DFT results

GaMgPt in P63/mmc, hexagonal by WC+SOC => density of states N(E) averaged over approximately E_F ± 0.4 eV 0.315 states/eV per atom
omega-Mo by vdW-DF3-opt1 => density of states N(E) averaged over approximately E_F ± 0.4 eV 1.169 states/eV per atom
Pt2Si4TiZr in Amm2, orthorhombic, 1 + 1 superlattice by HSEsol => density of states N(E) averaged over approximately E_F ± 0.4 eV 0.208 states/eV per atom
GeNiV in P-6m2, hexagonal by WC => density of states N(E) averaged over approximately E_F ± 0.4 eV 1.060 states/eV per atom
Al2NiPt2Ti in Amm2, orthorhombic by SOGGA => density of states N(E) averaged over approximately E_F ± 0.4 eV 0.686 states/eV per atom
CrNi4 in I4/m, tetragonal by SCAN (remark: doubtful: a missing or small moment may come from starting with too little spin, or none) => density of states N(E) averaged over approximately E_F ± 0.4 eV 1.279 states/eV per atom
rock-salt InSe in Fm-3m, cubic by r²SCAN => density of states N(E) averaged over approximately E_F ± 0.4 eV 0.434 states/eV per atom
CaLaTeSe in P4mm, 2 + 2 superlattice by r2SCAN+SOC => density of states N(E) averaged over approximately E_F ± 0.4 eV 0.388 states/eV per atom
TaNbPd2 in Pmma, 1 + 1 superlattice by LDA => density of states N(E) averaged over approximately E_F ± 0.4 eV 0.683 states/eV per atom
Mg4Ta2Pd3Pt3 in P4/mmm, 1 + 1 superlattice by r²SCAN => density of states N(E) averaged over approximately E_F ± 0.4 eV 0.421 states/eV per atom
Nb2Co2SiGe in Pmc21, 4 + 4 superlattice by BEEF-vdW => density of states N(E) averaged over approximately E_F ± 0.4 eV 0.588 states/eV per atom
LaP4ScZr2 in P2/m, monoclinic, 1 + 1 superlattice by HSEsol => density of states N(E) averaged over approximately E_F ± 0.4 eV 0.313 states/eV per atom
Ti2Pd2SiGe in P21/m, 2 + 2 superlattice by PBEsol (remark: doubtful: the average over energy may be far from the value at the Fermi level itself, and can even change the other way) => density of states N(E) averaged over approximately E_F ± 0.4 eV 0.460 states/eV per atom
NiPd2PtSi2 in P21/m, monoclinic, 2 + 2 superlattice by HSE06 => density of states N(E) averaged over approximately E_F ± 0.4 eV 0.135 states/eV per atom
BiO2Y2 in I4/mmm, tetragonal by LAK => density of states N(E) averaged over approximately E_F ± 0.4 eV 0.119 states/eV per atom
Mo3W3Si2 in R-3, 2 + 2 superlattice by r2SCAN+D3(BJ)-ATM+SOC => density of states N(E) averaged over approximately E_F ± 0.4 eV 0.431 states/eV per atom
BaTaO3 in Pm-3m by LDA => density of states N(E) averaged over approximately E_F ± 0.4 eV 0.234 states/eV per atom
GeHfTi in P4/nbm, tetragonal, 2 + 2 superlattice by r²SCAN (remark: doubtful: the average over energy may be far from the value at the Fermi level itself, and can even change the other way) => density of states N(E) averaged over approximately E_F ± 0.4 eV 0.470 states/eV per atom
Cd3Ir3Nb2 in R-3m, rhombohedral, 2 + 2 superlattice by optPBE-vdW => density of states N(E) averaged over approximately E_F ± 0.4 eV 0.558 states/eV per atom
ReWTe4 in P-3m1, 2 + 2 superlattice by r2SCAN+rVV10 => density of states N(E) averaged over approximately E_F ± 0.4 eV 0.284 states/eV per atom, near-E_F spin polarization 52.18 %, highest spin moment of any atom 1.032 μ_B
Ca4CdPt4Zn in Pmmm, orthorhombic, 1 + 1 superlattice by HSE06 => density of states N(E) averaged over approximately E_F ± 0.4 eV 0.320 states/eV per atom